Calculated properties

At the HISS level, the hydrogen interstitial (H_i) in the vicinity of the bixbyite In2O3(001)–amorphous Al2O3 interface (2.1 Å deep in the amorphous Al2O3 measured from interface #1, number of bonds: 1 to O for charge +1 e, 1 to Al for charge -1 e) (remark: one site in one model; shallow levels aren't counted) shows a stable defect charge q over the entire band gap of bixbyite-type In2O3 of 1 e.